First-principles data

[DFT (r2SCAN)] RbTe in P6̄2m, hexagonal, neutral vacancy on the Rb sublattice (V_Rb) (site 1 of 2), 36 atoms per supercell: mean outward shift of the defect site's first shell of neighbours = 0.122 Å, largest shift of a host atom = 0.207 Å
[r2SCAN+D3(BJ)] ZrSHCl in R3m, neutral Cl vacancy, 28-atom cell: mean outward shift of the defect site's first shell of neighbours = -0.052 Å, largest shift of a host atom = 0.169 Å
[DFT (r2SCAN)] CuMgP in F4̄3m, cubic, neutral Cu on the Mg site (Cu_Mg), 24 atoms per supercell: mean outward shift of the defect site's first shell of neighbours = -0.079 Å, largest shift of a host atom = 0.085 Å
[DFT (r2SCAN)] Al₃Co in Cmcm, orthorhombic, neutral vacancy on the Al sublattice (V_Al) (12-fold site), 24 atoms per supercell: mean outward shift of the defect site's first shell of neighbours = -0.045 Å, largest shift of a host atom = 0.221 Å
[DFT (r2SCAN)] Ti₃Zr₄N₇ in P1̄, triclinic, neutral Ti on the Zr site (Ti_Zr) (site 1 of 2), 28 atoms per supercell: mean outward shift of the defect site's first shell of neighbours = -0.049 Å, largest shift of a host atom = 0.096 Å
[DFT (r2SCAN)] TiRu3Al2 in P4/mmm, neutral Al-on-Ru antisite (next to 8 Al), 24-atom cell: mean outward shift of the defect site's first shell of neighbours = 0.118 Å, largest shift of a host atom = 0.145 Å
[DFT (r2SCAN)] Zn₃Be₂S₃Se₂ in R3m, rhombohedral, neutral vacancy on the Be sublattice (V_Be) (next to 3 S and 1 Se), 40 atoms per supercell: mean outward shift of the defect site's first shell of neighbours = 0.137 Å, largest shift of a host atom = 0.190 Å
[DFT (r2SCAN)] WNb₅ in Cmmm, orthorhombic, neutral vacancy on the Nb sublattice (V_Nb) (next to 4 Nb and 4 W), 24 atoms per supercell: mean outward shift of the defect site's first shell of neighbours = -0.082 Å, largest shift of a host atom = 0.141 Å
[DFT (r2SCAN)] Sn2Si6C5Ge3 in Pm, neutral Si vacancy (site 6 of 6), 32-atom cell (remark: doubtful: the result may have an error that comes from the set-up or the analysis): mean outward shift of the defect site's first shell of neighbours = 0.109 Å
[DFT-PBEsol] GdSF in P4/nmm, tetragonal, neutral vacancy on the S sublattice (V_S), 24 atoms per supercell: mean outward shift of the defect site's first shell of neighbours = -0.026 Å, largest shift of a host atom = 0.082 Å
[DFT (r2SCAN)] Ni₃Pt₃Fe₂ in Pmmm, orthorhombic, neutral Ni on the Fe site (Ni_Fe), 32 atoms per supercell: mean outward shift of the defect site's first shell of neighbours = -0.001 Å, largest shift of a host atom = 0.018 Å
[DFT (r2SCAN)] ordered Ba₀.₇₅Sr₀.₂₅Au in Im3̄m, cubic, neutral Sr on the Ba site (Sr_Ba), 32 atoms per supercell: mean outward shift of the defect site's first shell of neighbours = -0.065 Å, largest shift of a host atom = 0.065 Å
[DFT-PBEsol] Al₂GaFe₅ in I4/mmm, tetragonal, neutral vacancy on the Fe sublattice (V_Fe) (next to 8 Fe), 32 atoms per supercell: mean outward shift of the defect site's first shell of neighbours = -0.183 Å, largest shift of a host atom = 0.184 Å
[DFT-PBEsol] Pt4Ni3Ga in C2/m, neutral Ni vacancy (next to 4 Ni and 8 Pt), 32-atom cell: mean outward shift of the defect site's first shell of neighbours = -0.022 Å, largest shift of a host atom = 0.059 Å
[DFT (r2SCAN)] RuNi3Si4 in R3, neutral Ni-on-Ru antisite, 32-atom cell: mean outward shift of the defect site's first shell of neighbours = -0.043 Å, largest shift of a host atom = 0.073 Å
[DFT (r2SCAN)] In₃CuAs₂Se₂ in P4̄m2, tetragonal, neutral vacancy on the As sublattice (V_As), 32 atoms per supercell: mean outward shift of the defect site's first shell of neighbours = -0.309 Å, largest shift of a host atom = 0.316 Å
[DFT (r2SCAN)] Pt2Ni3Al5 in P4/mmm, neutral Ni vacancy (14-fold site), 40-atom cell: mean outward shift of the defect site's first shell of neighbours = -0.025 Å, largest shift of a host atom = 0.084 Å
[DFT (r2SCAN)] ScY₂La₃Te₆ in C2/m, monoclinic, neutral vacancy on the Te sublattice (V_Te) (next to 3 La, 2 Sc and 1 Y), 36 atoms per supercell: mean outward shift of the defect site's first shell of neighbours = 0.048 Å, largest shift of a host atom = 0.214 Å
[DFT (r2SCAN)] Cr₅V₃ in Cmmm, orthorhombic, neutral vacancy on the Cr sublattice (v_Cr) (site 1 of 3), 32 atoms per supercell: mean outward shift of the defect site's first shell of neighbours = -0.024 Å, largest shift of a host atom = 0.025 Å
[DFT (r2SCAN)] Al₃PdTa₂ in P6₃/mmc, hexagonal, neutral Al on the Pd site (Al_Pd), 36 atoms per supercell (remark: doubtful: the result may have an error that comes from the set-up or the analysis): mean outward shift of the defect site's first shell of neighbours = 0.069 Å
[DFT (r2SCAN)] CuLa₂Si in R3m, rhombohedral, neutral vacancy on the Si sublattice (V_Si), 32 atoms per supercell: mean outward shift of the defect site's first shell of neighbours = 0.158 Å, largest shift of a host atom = 0.287 Å
[DFT (r2SCAN)] AgNi₄La₂P₃ in P4̄m2, tetragonal, neutral Ag on the Ni site (Ag_Ni) (site 1 of 3), 30 atoms per supercell: mean outward shift of the defect site's first shell of neighbours = 0.171 Å, largest shift of a host atom = 0.171 Å
[DFT (r2SCAN)] Sn₇Y₃ in Cmmm, orthorhombic, neutral vacancy on the Sn sublattice (V_Sn) (site 3 of 4), 30 atoms per supercell: mean outward shift of the defect site's first shell of neighbours = -0.089 Å, largest shift of a host atom = 0.357 Å
[DFT (r2SCAN)] Nb₂TiGe₆ in C222, orthorhombic, neutral vacancy on the Ge sublattice (V_Ge) (next to 5 Ge, 4 Nb and 1 Ti), 36 atoms per supercell: mean outward shift of the defect site's first shell of neighbours = -0.040 Å, largest shift of a host atom = 0.240 Å
[DFT (r2SCAN)] MgPd2Ga in P63/mmc, neutral Pd-on-Ga antisite, 32-atom cell: mean outward shift of the defect site's first shell of neighbours = 0.097 Å, largest shift of a host atom = 0.120 Å
[hybrid DFT (HSE06)] YKRb₂F₆ in P2₁/c, monoclinic, neutral vacancy on the F sublattice (V_F) (site 2 of 3), 40 atoms per supercell (remark: doubtful: a label or description may not fit the structure that was computed): mean outward shift of the defect site's first shell of neighbours = 0.071 Å
[DFT (r2SCAN)] BeZnS2 in I-42d, neutral Zn vacancy, 32-atom cell: mean outward shift of the defect site's first shell of neighbours = 0.159 Å, largest shift of a host atom = 0.167 Å
[DFT (r2SCAN)] Cu₂NiPt in P4/mmm, tetragonal, neutral vacancy on the Pt sublattice (V_Pt), 32 atoms per supercell: mean outward shift of the defect site's first shell of neighbours = -0.046 Å, largest shift of a host atom = 0.051 Å
[DFT (r2SCAN)] Cu₂CaSrAs₂ in P3̄m1, trigonal, neutral vacancy on the Cu sublattice (V_Cu), 24 atoms per supercell: mean outward shift of the defect site's first shell of neighbours = 0.013 Å, largest shift of a host atom = 0.086 Å
[DFT (r2SCAN)] NiZrGe₂ in P4/nmm, tetragonal, neutral vacancy on the Zr sublattice (V_Zr), 32 atoms per supercell: mean outward shift of the defect site's first shell of neighbours = -0.035 Å, largest shift of a host atom = 0.085 Å
[DFT (r2SCAN)] ZrTiCu2Si4 in P4mm, neutral Ti vacancy, 32-atom cell: mean outward shift of the defect site's first shell of neighbours = -0.051 Å, largest shift of a host atom = 0.093 Å
[DFT (r2SCAN)] CdS in R3m, rhombohedral, neutral vacancy on the S sublattice (V_S) (site 3 of 3), 24 atoms per supercell: mean outward shift of the defect site's first shell of neighbours = -0.239 Å, largest shift of a host atom = 0.638 Å